the reaction cyclo[CCHCH(O)CHCHCH]* + O* → cyclo[CCCH(O)CHCHCH]* + OH* on Mo(321) by RPBE//rev-vdW-DF2 (remark: not checked against measurements) -> reaction energy for separately adsorbed reactants and products -0.22 eV
Ruddlesden-Popper Sr3Ti2O7 supercell (2 f.u.) containing 2 La on the Sr sublattice and 2 Sc on the Ti sublattice, lowest arrangement found, stress-free, space group P-1 by DD-PBE0 on r2SCAN+rVV10 geometries (remark: not checked against measurements) -> calculated bandgap energy 4.88 eV